First-principles data

1. Al2InGaTe3Se (space group Immm), (010) surface, 5.8 Å film: DFT-LDA electronic density of states near the Fermi level (within about 0.2 eV) 0.396 states/eV per atom
2. β-GaN (110) surface, slab thickness = 9.7 Å: PBE+D3(BJ) E_vac − E_VBM 5.71 eV; vs observed: GaN (P63mc): ionisation energy = 7.5 eV (p-type; sum of electron affinity and band gap)